{"compound": "monoclinic hafnium zirconate (HfZrO4)", "space_group": "Pc, No. 7", "system": "H–Al complex (H_i–Al_Zr), polar orthorhombic phase, Hf and Zr in alternate (001) planes, charge 0, C1 symmetry, local vibrational mode: the 2nd highest of 2 found about its light atoms, a bend or wag of H across its bond to O", "method": "r²SCAN", "remark": "further local modes may be missing", "fractional contribution of the defect's hydrogen atom to the kinetic energy of the mode": 0.94, "mode kinetic energy fraction on O at 0.98 Å from the defect's H": 0.04}
{"compound": "the gas-phase dissociative electron attachment e⁻ + SnMe3Et → SnMe2Et + CH3⁻", "method": "r²SCAN-D4//ωB97X-D3(BJ)", "remark": "not checked against measurements", "0 K thermochemical threshold energy [eV]": 2.81}
{"compound": "BBB on the (211) surface of iridium", "method": "rev-vdW-DF2", "remark": "this method missed its lab check", "reaction energy of formation from gaseous BH3 and gaseous H2 [eV]": -4.58}
{"compound": "elementary step SiH3CH2CHCH2* → SiH2CH2CHCH2* + H* on the Si-terminated (011) surface of IrSi (axes b < a < c)", "method": "RPBE//rev-vdW-DF2", "remark": "it probably has a faster way to split", "E_a,app (from the gas-phase reactant) [eV]": 0.29}
{"compound": "H interstitial in amorphous InGaZnO4 (cooling rate 270 K/ps)", "system": "site mean", "method": "HISS", "remark": "a learned potential made the glass; not checked against measurements; in r2SCAN it would probably ionise first at some sites", "min. hopping barrier (single hop), H moving among metals, charge state -1 [eV]": 0.89}
{"compound": "4H-SiC", "space_group": "P63mc", "system": "Cu on Si's site, 4H polytype, charge -2, spin 1/2, on the hexagonal site of Si, about Cs symmetry", "method": "PBEsol on HSE06 geometries", "total carbon spin population [electrons]": 0.59, "total copper spin population [electrons]": 0.32, "total silicon spin population [electrons]": 0.09}
{"compound": "magnesium-doped ZnO, rocksalt phase, doping level 16.7% of cation sites", "system": "no applied stress, one SQS realization with cell contents Zn40Mg8O48", "method": "r²SCAN+rVV10", "remark": "the same calculation in HSE06 missed its lab check", "calculated energy gap (counting any defect levels) [eV]": 2.0}
{"compound": "the gas-phase dissociative ionization e⁻ + IrCp(chd) → Ir(chd) + Cp⁺ + 2 e⁻", "system": "chd: 1,3-cyclohexadiene", "method": "ωB97M-V//ωB97X-D3(BJ)", "remark": "not checked against measurements", "0 K thermochemical threshold energy [eV]": 13.89}
{"compound": "otherwise hydrogen-terminated Si(110) surface", "system": "band of the scissor of AsH2 bonded to Si (one mode per cell) at the reacting site after the step AsH3(g) → AsH2* + H* (at two bonded surface atoms (bare Si and bare Si)), 1.3 nm² supercell", "method": "r²SCAN+rVV10", "remark": "not checked against measurements; this method's intensities are noisy on Si and Ge, and weak ones by twofold or more; the product may have lower forms", "out-of-plane IR intensity per cell [km/mol]": 0.0}
{"compound": "SiOCH model surface of methylated a-SiO2 (2.8 Si-CH3/nm², 1.4 OH/nm²)", "system": "reaction O-H* + Ru(dmpd)2 → O-Ru(dmpd)* + Hdmpd (Ru(dmpd)2 = bis(2,4-dimethylpentadienyl)ruthenium) at a full inhibitor layer of (dimethylamino)trimethylsilane (bound by SiMe3(NMe2) + H* → SiC3H9* + C2H7N; 0.7 per nm²), 1.45 nm² supercell, gas pressure 10 Pa", "method": "transition-state theory on rev-vdW-DF2//r²SCAN+rVV10", "remark": "not checked against measurements; one patch of a glass that a learned potential made; the slab may have a lower form; with estimated vibrations", "Arrhenius activation energy of the reaction from the adsorbed state at 250 °C [eV]": 1.58, "log10(k/s⁻¹) from the adsorbed state at 250 °C": -1.3, "base-10 logarithm of the reverse rate coefficient in s⁻¹ at 250 °C": 7.8, "−k_B d ln k_des/d(1/T) of the gaseous product at 250 °C [eV]": 0.86, "log10 of the desorption rate constant of the gaseous product in s⁻¹ at 250 °C": 11.6, "log10 of the reaction probability per impingement at T = 250 °C": -15.4}
{"compound": "CoP3", "space_group": "Im-3", "method": "optB88-vdW//rev-vdW-DF2", "remark": "not checked against measurements", "enthalpy of formation at 298 K from solid Co and black phosphorus (harmonic approximation) [eV/atom]": -0.497}
{"compound": "the gas-phase dissociative electron attachment e⁻ + HfCl4(py) → HfCl3(py) + Cl⁻", "system": "py: pyridine", "method": "r²SCAN-D4//ωB97X-D3(BJ)", "remark": "not checked against measurements", "0 K thermochemical threshold energy [eV]": 0.94}